When the reaction Ru(dmbd)(CO)3* → Ru(CH3C(CH)C(CH2)CH3)(CO)3* + H* on Al/Ru-terminated RuAl(110) (dmbd: 2,3-dimethylbutadiene) is calculated with optB88-vdW//rev-vdW-DF2 (remark: this method puts whole depositions too far uphill), the reaction energy (each species adsorbed separately) is -0.98 eV.

When the ligand transfer F* + Hacac → acac* + HF, which hands acac to a top Ga atom (originally bonded to 5 F) on amorphous GaF3 (a-GaF3) (1.39 nm² cell) is calculated with rev-vdW-DF2//r²SCAN+rVV10 (remark: not checked against measurements; one site of one small amorphous model; other bonds change too; the product has a lower form), the reaction energy (from the separated reactants to the separated products) is 0.09 eV and the desorption energy of the gaseous product is 1.01 eV.

We ran optB88-vdW//rev-vdW-DF2 on the reaction Rh(CH2CHCHCH2)* + O* → Rh(CH2CHCHCH)* + OH* on Rh(100) (remark: this method puts whole depositions too far uphill) and found that its reaction energy (each species adsorbed separately) is -0.01 eV.

When the reaction Si2H6* → 2 SiH3* on Si-terminated tetragonal WSi2(112) precovered with 12.9 O per nm² (1.24 nm² cell) is calculated with rev-vdW-DF2 (remark: not checked against measurements; the surface itself rearranges; may include a further rebuilding of the surface), the reaction energy (each species adsorbed separately) is 0.08 eV.

When the elementary step Al(CH3CH(CH2)CH3)(C5H5)* -> Al(CH3CH(CH2)CH3)* + C5H5* over Al-terminated NiAl(100) is calculated with RPBE//rev-vdW-DF2 (remark: this method puts whole depositions too far uphill; an adsorbate's ring lies on the surface, and has nearly left its metal), the reaction energy (each species adsorbed separately) is -1.32 eV.

When the reaction H2* → 2 H* on Ir(111) precovered with 2.9 PF3 per nm² (1.03 nm² cell) is calculated with rev-vdW-DF2 (remark: not checked against measurements), the reaction energy (each species adsorbed separately) is -0.84 eV.

When the reaction CH3* + H* → CH4(g) (recombinative desorption) at two top atoms that face each other across a trough (Ga-CH3 and Sb-H) on otherwise clean GaSb(110) (1.58 nm² cell) is calculated with RPBE//r²SCAN+rVV10 (remark: not checked against measurements), the reaction energy (to the separated products) is -1.19 eV, the reaction energy (to the adsorbed products, before desorption) is -1.06 eV and the desorption energy of the gaseous product is -0.13 eV.

We ran HSE06-D3(BJ)//r²SCAN+rVV10 on the reaction SiH2(NEt2)2 → SiH2(NEt2)* + NEt2* (dissociative adsorption) on bare β-Si3N4(0001) (1.50 nm² cell) (remark: not checked against measurements) and found that its reaction energy (from the separated reactants to the product, at the best site found) is -4.99 eV.